Simulation summary

Calculations on MoO2Cl2 adsorbed on a full inhibitor layer of pinacolborane (bound by HBpin + H* → BC6H12O2* + H2; 2.8 per nm²) on amorphous SiO₂ with 4.1 OH/nm² (1.45 nm² supercell) with transition-state theory on optB88-vdW//r²SCAN+rVV10 (remark: not checked against measurements; one patch of a glass that a learned potential made; the reference layer relaxed to a lower form; the slab has a lower form; with estimated vibrations) yield a log10 of the rate constant of molecular desorption in s⁻¹ (250 °C) of 12.0 and a log10 of the rate constant of molecular desorption in s⁻¹ (400 °C) of 13.0.